Formula & Symmetry & System & Method & Remark & Result \\
\hline
PbHg3S4 & I-42m & - & PBEsol & - & hole mass (harmonic mean over directions) 1.242 m_e; shear modulus (Hill average) 5.88 GPa; Young's modulus (Hill average) 17.02 GPa; elastic constant C11 61.46 GPa; elastic constant C12 50.13 GPa \\
TaAs & P-62m & - & r²SCAN+D3(BJ) & - & density of states within about 0.2 eV of the Fermi level 0.389 states/eV per atom \\
Rb3Tl2InO6 & C2/m & - & r2SCAN & - & formation energy -1.33 eV/atom \\
HfNb3 & P4/mmm & - & PBEsol & - & resistivity times mean free path, ρλ (in the basal plane) 4.652 10⁻¹⁶ Ω m²; resistivity times mean free path, ρλ (along c) 4.179 10⁻¹⁶ Ω m² \\
NaRhF6 & R-3 & - & SevenNet-0 (machine-learned potential) & - & volume 13.7 Å³/atom \\
Ti2W3 & R-3m & - & r2SCAN & - & lattice constant a 4.485 Å; lattice constant c 13.72 Å; density 13.49 g/cm³; mean distance to the nearest neighbour 2.702 Å \\
BeCa3O4 & I-42m & - & PBEsol & - & volume 12.8 Å³/atom \\
Cs2CaMgAs2 & P-4m2 & - & r2SCAN & - & density 3.912 g/cm³; mean distance to the nearest neighbour 3.184 Å; lattice constant a 4.903 Å; lattice constant c 8.477 Å; mean distance from the As site to its 4 nearest neighbours 2.867 Å \\
CaIrRh & Imma & - & MACE-MPA-0 (machine-learned potential) & - & volume 18.2 Å³/atom \\
SrAuCuSi2 & I-4m2 & +0.8% uniaxial strain along [001] & HSE06 & without LO-TO splitting & highest zone-center phonon 364 cm-1 \\
Al2Rh & Pmmm & - & HSE12s & - & volume 13.9 Å³/atom \\
SrCu2Te2 & I4/mmm & - & HSE06 & - & formation energy -0.82 eV/atom \\
Al3P2As & P-4m2 & at 2 GPa & DD-RSH-CAM & - & calculated smallest direct gap 2.165 eV \\
SrPd2In & P6_3/mmc & +1% uniaxial strain along [11-20] & LDA & - & density of states within about 0.2 eV of the Fermi level 0.448 states/eV per atom; energy relative to the unstrained cell 0.487 meV/atom; uniaxial stress, positive in tension 0.850 GPa \\
Ca4GeSe5 & I4 & - & r2SCAN & - & hole mass (harmonic mean over directions) 0.726 m_e \\
EuIrGe2 & R-3m & - & optB86b-vdW+U & - & density of states within about 0.2 eV of the Fermi level 0.569 states/eV per atom; mean Fermi velocity 4.187 10⁵ m/s; spin polarisation near the Fermi level 7.13 %; largest spin moment on one atom 6.696 μB \\